Calculated properties

GW (G0W0@r²SCAN) run on antifluorite rubidium(I) oxide finished: calculated least direct gap = 3.80 eV, quasiparticle weight at valence top = 0.70, quasiparticle weight at conduction bottom = 0.83, calculated band gap with spin-orbit coupling = 3.12 eV, calculated least direct gap with spin-orbit coupling = 3.79 eV
r²SCAN run on HfMn3Pt12 (P4/mmm, #123) finished: calculated band gap with spin-orbit coupling = 0.00 eV
HSE06 run on Na5NbP4Sr (Cc, #9) finished: calculated least direct gap = 2.10 eV, calculated band gap with spin-orbit coupling = 1.91 eV
r²SCAN run on Ba6Lu2O18W3 (R-3m, #166) finished: electrons per atom (filled shells, W 5d) = 3.1, band centre from the valence band top (filled shells, W 5d) = -4.05 eV, electrons per atom (filled shells, O 2p) = 5.0, band centre from the valence band top (filled shells, O 2p) = -2.08 eV
r²SCAN+rVV10 run on rubidium hexachlorotechnetate (Fm-3m, #225) finished: energy of formation = -1.75 eV/atom
r²SCAN run on Cl5NbP4S10 (P-1, #2) finished: r2SCAN gap without the coupling = 1.39 eV
r²SCAN+rVV10 run on SSbSn4Te2 (P2/m, #10) finished: band centre from the Fermi level (filled shells, Sb 5p) = -3.04 eV, electrons per atom (filled shells, Te 5s) = 1.8, band centre from the Fermi level (filled shells, Te 5s) = -11.47 eV, electrons per atom (filled shells, Te 5p) = 4.3, band centre from the Fermi level (filled shells, Te 5p) = -3.01 eV, electrons per atom (filled shells, S 3p) = 4.6
r²SCAN run on Al4CaIr2Rh (R-3m, #166) finished: reflectance (450 nm) = 46 %, reflectance (550 nm) = 57 %, reflectance (633 nm) = 54 %, reflectance (650 nm) = 55 %